compound; space group; theory; remark; result
Ba1 Cu1 Sc1 Se3; Cmcm; HSE06 with spin–orbit coupling; -; S (undoped, τ ∝ 1/DOS, 900 K) -140 μV/K
C16H8Cl2Cu2N4O2; P-1; HSE06 with spin–orbit coupling; The electrons are so heavy that they may hop rather than move in bands, which the calculation assumes; "S (undoped, τ ∝ 1/DOS, 600 K) 481 μV/K; S (undoped, τ ∝ 1/DOS, 900 K) 441 μV/K"
As1 Ge1 Te3; P-31m; r2SCAN with spin–orbit coupling; The undoped crystal's own electrons and holes change the coefficient by 10 μV/K or more up to 10¹⁹ per cm³ at 600 K and up to 10²⁰ at 900 K, and the second set's often at heavier doping and lower temperature too. Those values, of which some even have their sign reversed, hang on the gap, and on giving electrons and holes the same relaxation time. r2SCAN usually makes a gap too narrow. HSE06 gives these bands a gap of 0.53 eV; "S (undoped, τ ∝ 1/DOS, 300 K) -520 μV/K; S (undoped, τ ∝ 1/DOS, 600 K) -252 μV/K; S (undoped, τ ∝ 1/DOS, 900 K) -170 μV/K"
AgCd2AlO4; I-42m; r2SCAN with spin–orbit coupling; The undoped crystal's own electrons and holes change the coefficient by 10 μV/K or more up to 10¹⁸ per cm³ at 300 K, up to 10²⁰ at 600 K and up to 10²⁰ at 900 K, and the second set's often at heavier doping and lower temperature too. Those values, of which some even have their sign reversed, hang on the gap, and on giving electrons and holes the same relaxation time. r2SCAN usually makes a gap too narrow. HSE06 gives these bands a gap of 1.34 eV; "S (undoped, τ ∝ 1/DOS, 300 K) -367 μV/K; S (undoped, τ ∝ 1/DOS, 600 K) -177 μV/K; S (undoped, τ ∝ 1/DOS, 900 K) -127 μV/K"
Cu1 S1 Se2 Sn1 Y1; Cmcm; r2SCAN with spin–orbit coupling; -; S (undoped, τ ∝ 1/DOS, 900 K) -111 μV/K
ordered ZnSiSb0.5As1.5; C2; HSE06 with spin–orbit coupling; -; S (undoped, τ ∝ 1/DOS, 900 K) -507 μV/K
Au1 Bi1 O1 S1; C2/m; r2SCAN with spin–orbit coupling; The undoped crystal's own electrons and holes change the coefficient by 10 μV/K or more up to 10²⁰ per cm³ at 300 K, up to 10²⁰ at 600 K and up to 10²⁰ at 900 K, and the second set's often at heavier doping and lower temperature too. Those values hang on the overlap, and on giving electrons and holes the same relaxation time. r2SCAN can close a real gap. HSE06 gives these bands a gap of 0.03 eV; "S (undoped, τ ∝ 1/DOS, 300 K) -43 μV/K; S (undoped, τ ∝ 1/DOS, 600 K) -50 μV/K; S (undoped, τ ∝ 1/DOS, 900 K) -46 μV/K"
Cd2SnGeP4; I-4; HSE06 with spin–orbit coupling; -; S (undoped, τ ∝ 1/DOS, 900 K) -794 μV/K
Bi2 Ca1 Mg2; P-3m1; r2SCAN with spin–orbit coupling; The undoped crystal's own electrons and holes change the coefficient by 10 μV/K or more up to 10¹⁸ per cm³ at 600 K and up to 10¹⁹ at 900 K, and the second set's often at heavier doping and lower temperature too. Those values hang on the gap, and on giving electrons and holes the same relaxation time. r2SCAN usually makes a gap too narrow. HSE06 gives these bands a gap of 0.51 eV; "S (undoped, τ ∝ 1/DOS, 300 K) 734 μV/K; S (undoped, τ ∝ 1/DOS, 600 K) 345 μV/K; S (undoped, τ ∝ 1/DOS, 900 K) 226 μV/K"
Ag2 Hg1 S3 Si1 Te1; Cm; r2SCAN with spin–orbit coupling; The undoped crystal's own electrons and holes change the coefficient by 10 μV/K or more up to 10¹⁸ per cm³ at 600 K and up to 10¹⁹ at 900 K, and the second set's often at heavier doping and lower temperature too. Those values, of which some even have their sign reversed, hang on the gap, and on giving electrons and holes the same relaxation time. r2SCAN usually makes a gap too narrow. HSE06 gives these bands a gap of 1.09 eV; "S (undoped, τ ∝ 1/DOS, 300 K) -928 μV/K; S (undoped, τ ∝ 1/DOS, 600 K) -469 μV/K; S (undoped, τ ∝ 1/DOS, 900 K) -312 μV/K"
BaTe3; P-421m; r2SCAN with spin–orbit coupling; The undoped crystal's own electrons and holes change the coefficient by 10 μV/K or more up to 10¹⁹ per cm³ at 900 K, and the second set's often at heavier doping and lower temperature too. Those values hang on the gap, and on giving electrons and holes the same relaxation time. r2SCAN usually makes a gap too narrow. HSE06 gives these bands a gap of 1.38 eV; "S (undoped, τ ∝ 1/DOS, 600 K) -780 μV/K; S (undoped, τ ∝ 1/DOS, 900 K) -519 μV/K"
Ga1 Hf2 Ni2 Sb1; I-42d; HSE06 with spin–orbit coupling; -; "S (undoped, τ ∝ 1/DOS, 300 K) -526 μV/K; S (undoped, τ ∝ 1/DOS, 600 K) -312 μV/K; S (undoped, τ ∝ 1/DOS, 900 K) -241 μV/K"